First-principles data

Zr6B3N2 (space group C2/m) was studied in DFT-PBEsol, where its N(E) within ~0.4 eV of E_F equals 0.453 states/eV per atom. O-site N (NO) (site 3 of 3) in ZrY2O5 (space group C2/c) (1 of 20 replaced) was studied in DFT-r2SCAN, where its net magnetic moment of the simulation cell (spin only) equals 1 Bohr magnetons and its largest on-site spin moment equals 0.725 Bohr magnetons. Sn2Ag2Ba3 (010) (space group C2/m) (film thickness 4.9 Å) was studied in DFT-HSE06, where its N(E) within ~0.2 eV of E_F equals 0.561 states/eV per atom. Within r2SCAN+D3(BJ)-ATM, a neutral Y vacancy in CaY2Ag6 (space group P6/mmm) (27-atom cell, from the pure elements) is found to have a formation energy of 2.5 eV. Within PET-OMat-S (machine-learned potential), In3Mg2Ca3 (space group Immm) is found to have a wavenumber of the lowest-lying optical phonon at the Brillouin zone centre (negative if imaginary) of 60.80 1/cm. GeSi11 (space group R3) was studied in vdW-DF2, where its theoretical max. energy gap near E_F equals 0.807 eV and its theoretical gap between the highest occupied and lowest unoccupied levels equals 0.807 eV. Within DFT-r2SCAN, Sc2Pd2Ag (space group P4/mbm) (remark: doubtful) is found to have a N(E) within ~0.2 eV of E_F of 0.837 states/eV per atom. Within r2SCAN+D3(BJ), In2IrO6 (001) (space group P42/mnm) (film thickness 4.9 Å) is found to have a magnetic moment of 0.3 μB per atom. A neutral Se vacancy (site 1 of 4) in SnPtSe4 (space group P-3m1) (48-atom cell) was studied in HSE06+D3(BJ), where its theoretical gap between the highest occupied and lowest unoccupied levels equals 0.047 eV. Within r2SCAN+rVV10, Pt-site In (InPt) in L1₁-ordered CuPt (1 of 16 replaced) is found to have a substitution energy E_sub of 0.0 eV. Hf-site Rh (RhHf) (15-fold site) in Hf5Si3 (space group P63/mcm) (1 of 20 replaced) was studied in r2SCAN+SOC (remark: doubtful: it includes the strain energy of another functional's geometry), where its substitution energy E_sub equals 1.2 eV. Within DFT-HSE06, S-site Se (SeS) (next to 3 W) in a sheet of SnW2TaS8 (1 of 32 replaced) (remark: doubtful: the cell isn't fully relaxed) is found to have a N(E) within ~0.4 eV of E_F of 0.198 states/eV per atom.